Q: What does scalar-relativistic MP2 give for a single gas-phase pair of neutral V and Sb atoms (vs. E_cm, classical scattering on the repulsive part of V(r), lowest state found) (remark: not checked against measurements)?
A: The momentum-transport cross section for collisions at 100 eV is 4.60 Å², the momentum-transport cross section for collisions at 300 eV is 2.81 Å², the momentum-transport cross section for collisions at 1000 eV is 1.45 Å² and the momentum-transport cross section for collisions at 3000 eV is 0.755 Å².

Task: estimate the scalar-relativistic MP2 result for a single gas-phase pair of neutral Ar and Cs atoms (vs. E_cm, classical scattering on the repulsive part of V(r), lowest state found) (remark: not checked against measurements).
Answer: momentum-transport cross section for collisions at 100 eV 5.31 Å², momentum-transport cross section for collisions at 300 eV 3.03 Å², momentum-transport cross section for collisions at 1000 eV 1.46 Å² and momentum-transport cross section for collisions at 3000 eV 0.703 Å²

Q: What does scalar-relativistic MP2 give for a single gas-phase pair of neutral Ar and Ru atoms (vs. E_cm, classical scattering on the repulsive part of V(r), lowest state found) (remark: not checked against measurements; less sure, as one determinant describes the pair poorly)?
A: The momentum-transport cross section for collisions at 100 eV is 3.85 Å², the momentum-transport cross section for collisions at 300 eV is 2.39 Å², the momentum-transport cross section for collisions at 1000 eV is 1.27 Å² and the momentum-transport cross section for collisions at 3000 eV is 0.621 Å².

Q: What does scalar-relativistic LDA give for a single gas-phase pair of neutral Si and Lu atoms (vs. E_cm, classical scattering on the repulsive part of V(r), lowest state found) (remark: not checked against measurements)?
A: The momentum-transport cross section for collisions at 100 eV is 3.87 Å², the momentum-transport cross section for collisions at 300 eV is 2.36 Å², the momentum-transport cross section for collisions at 1000 eV is 1.21 Å² and the momentum-transport cross section for collisions at 3000 eV is 0.618 Å².